Computed values

ZnCdSSe in P3m1, (112̄0) surface plane, thickness t = 6.2 Å
functional: GGA-PBE
average nearest-neighbor distance: 2.392 angstrom
geometric slab thickness excluding atomic radii: 4.415 angstrom
shortest interatomic distance d_min: 2.268 angstrom

AlRu₂Ti in P4/mmm, (110) surface plane, thickness t = 10.7 Å
functional: GGA-PBEsol
average nearest-neighbor distance: 2.570 angstrom
geometric slab thickness excluding atomic radii: 8.556 angstrom
shortest interatomic distance d_min: 2.538 angstrom

behierite (BTaO₄), (110) surface plane, thickness t = 8.8 Å
functional: GGA-PBEsol
average nearest-neighbor distance: 1.573 angstrom
geometric slab thickness excluding atomic radii: 8.392 angstrom
shortest interatomic distance d_min: 1.459 angstrom

In2Al3As5 in I-4m2, (100) surface, 6.2 Å film
functional: GGA-PBEsol
average nearest-neighbor distance: 2.501 angstrom
geometric slab thickness excluding atomic radii: 4.739 angstrom
shortest interatomic distance d_min: 2.451 angstrom

ZrSiC₂ in R3m, (112̄0) surface plane, thickness t = 9.9 Å
functional: r²SCAN
average nearest-neighbor distance: 1.934 angstrom
geometric slab thickness excluding atomic radii: 8.689 angstrom
shortest interatomic distance d_min: 1.811 angstrom

TiS₂ (titanium disulfide) in P3̄m1, 2D slab, number of layers: 2
functional: PBE+D3(BJ)
average nearest-neighbor distance: 2.411 angstrom
separation of the outermost nuclei along the surface normal: 8.463 angstrom
mean spacing of neighbouring layers: 5.591 angstrom

Ga2AlSb3 in P3m1, (11-20) surface, 8.8 Å film
functional: GGA-PBE
average nearest-neighbor distance: 2.682 angstrom
geometric slab thickness excluding atomic radii: 7.222 angstrom
shortest interatomic distance d_min: 2.667 angstrom

zeta-Fe2N-type ditungsten carbide, (001) surface plane, thickness t = 10.4 Å
functional: GGA-PBEsol
average nearest-neighbor distance: 2.080 angstrom
geometric slab thickness excluding atomic radii: 8.941 angstrom
shortest interatomic distance d_min: 2.057 angstrom

GaIn in Pm3̄m, (110) surface plane, thickness t = 7.5 Å
functional: GGA-PBEsol
average nearest-neighbor distance: 3.033 angstrom
geometric slab thickness excluding atomic radii: 5.016 angstrom
shortest interatomic distance d_min: 3.010 angstrom

In3NPAs in P3m1, (11-20) surface, 6.0 Å film
functional: GGA-PBEsol
average nearest-neighbor distance: 2.343 angstrom
geometric slab thickness excluding atomic radii: 4.898 angstrom
shortest interatomic distance d_min: 2.077 angstrom

SnHfO₄ in Cmmm, (100) surface plane, thickness t = 6.8 Å
functional: GGA-PBEsol
average nearest-neighbor distance: 1.999 angstrom
geometric slab thickness excluding atomic radii: 6.314 angstrom
shortest interatomic distance d_min: 1.951 angstrom

NiCoGe₂Si₂ in R3̄m, (112̄0) surface plane, thickness t = 7.7 Å
functional: GGA-PBEsol
average nearest-neighbor distance: 2.334 angstrom
geometric slab thickness excluding atomic radii: 6.038 angstrom
shortest interatomic distance d_min: 2.267 angstrom

Sc4Se3Te3 in P2/m, sheet, 1 layer
functional: PBE+D3(BJ)
average nearest-neighbor distance: 2.708 angstrom
separation of the outermost nuclei along the surface normal: 6.780 angstrom
unit-cell parameter a: 3.955 angstrom
b-axis length: 6.862 angstrom

ZrPt2Se3Te3 in Cm, sheet, 2 layers
functional: r2SCAN+D3(BJ)
average nearest-neighbor distance: 2.593 angstrom
separation of the outermost nuclei along the surface normal: 9.537 angstrom
mean spacing of neighbouring layers: 6.159 angstrom

ZrAl₃ (zirconium trialuminide), (100) slab, about 8 Å thick, with silver in place of the outermost aluminum
functional: GGA-PBE
average nearest-neighbor distance: 2.812 angstrom
separation of the outermost nuclei along the surface normal: 6.420 angstrom
distance from a substituted site to the nearest host atom in the film: 2.846 angstrom

Cd₅SSe₂Te₂ in R3m, (112̄0) surface plane, thickness t = 4.5 Å
functional: GGA-PBE
average nearest-neighbor distance: 2.626 angstrom
geometric slab thickness excluding atomic radii: 3.115 angstrom
shortest interatomic distance d_min: 2.483 angstrom

WP₂ (tungsten diphosphide) in Cmc2₁, (010) surface plane, thickness t = 16.7 Å
functional: GGA-PBEsol
average nearest-neighbor distance: 2.272 angstrom
geometric slab thickness excluding atomic radii: 15.73 angstrom
shortest interatomic distance d_min: 2.146 angstrom

Sn₂PdAu, (112̄0) slab, about 8 Å thick, with indium in place of the outermost tin
functional: GGA-PBE
average nearest-neighbor distance: 2.744 angstrom
separation of the outermost nuclei along the surface normal: 6.226 angstrom
distance from a substituted site to the nearest host atom in the film: 2.744 angstrom

wurtzite cadmium telluride in P6₃mc, (101̄0) surface plane, thickness t = 4.0 Å
functional: GGA-PBE
average nearest-neighbor distance: 2.798 angstrom
geometric slab thickness excluding atomic radii: 2.092 angstrom
shortest interatomic distance d_min: 2.798 angstrom

rhombohedral cesium germanium tribromide in R3m, (112̄0) surface plane, thickness t = 16.0 Å
functional: GGA-PBE
average nearest-neighbor distance: 2.799 angstrom
geometric slab thickness excluding atomic radii: 15.20 angstrom
shortest interatomic distance d_min: 2.519 angstrom

O3-sodium cobalt oxide, (112̄0) surface plane, thickness t = 7.2 Å
functional: GGA-PBEsol
average nearest-neighbor distance: 1.970 angstrom
geometric slab thickness excluding atomic radii: 6.449 angstrom
shortest interatomic distance d_min: 1.818 angstrom

CsCuCl2Br in Cmcm, (100) surface, 10.8 Å film
functional: GGA-PBEsol
average nearest-neighbor distance: 2.640 angstrom
geometric slab thickness excluding atomic radii: 10.37 angstrom
shortest interatomic distance d_min: 2.288 angstrom

VS₂ (vanadium disulfide) in P3̄m1, 2D slab, number of layers: 4
functional: PBE+D3(BJ)
average nearest-neighbor distance: 2.337 angstrom
separation of the outermost nuclei along the surface normal: 19.82 angstrom
mean spacing of neighbouring layers: 5.617 angstrom

TiHf₂CN₂ in P3m1, (112̄0) surface plane, thickness t = 7.9 Å
functional: r²SCAN
average nearest-neighbor distance: 2.112 angstrom
geometric slab thickness excluding atomic radii: 6.287 angstrom
shortest interatomic distance d_min: 2.027 angstrom